First-principles data

SnY4La2SiC2 (I4/mmm)
functional: HSE06 hybrid DFT
polycrystalline shear wave velocity: 3.276 km s⁻¹
Debye temperature (elastic): 371.3 K

palladium ditelluride (P-3m1), -0.75% uniaxial strain along [0001]
functional: r2SCAN meta-GGA
lattice constant a: 4.074 angstrom
c-axis lattice parameter: 5.218 angstrom
crystallographic density D_x: 8.006 g/cm3
mean nearest-neighbour distance: 2.719 angstrom
shortest bond length from Te to its first coordination sphere: 2.719 angstrom
longest Te–neighbour distance in the first coordination sphere: 2.719 angstrom
measured: unstrained PdTe2 (CdI2 type (C6), P-3m1): a = 4.03, c = 5.12 Å; unstrained PdTe2 (CdI2 type, P-3m1): density 8.29 g/cm³ (polycrystal)

YHfIr2Al (I-4m2)
functional: MACE-MPA-0 (machine-learned potential)
mean atomic volume: 20 Å³/atom

Sn4Mn (Im-3m)
functional: PBEsol+DMFT
maximum long-time d-shell magnetic moment in the paramagnetic phase: 2.915 μB
largest instantaneous d-electron local moment: 3.189 μB

SnGaAlMgAs4 (I-4), at 2 GPa
functional: PBEsol+D3(BJ)
calculated smallest direct gap: 1.028 eV

Re3N (P-6m2)
functional: r2SCAN meta-GGA
average DOS within approximately ±0.4 eV of the Fermi level: 0.415 states/eV per atom

V3TaSi2C2 (P3m1)
functional: MACE-MPA-0 (machine-learned potential)
mean atomic volume: 12 Å³/atom

PbSn2SSeTe (I4mm)
functional: PET-MAD-S 1.6 (machine-learned potential)
remark: without LO-TO splitting
highest Γ-point phonon frequency: 173 cm-1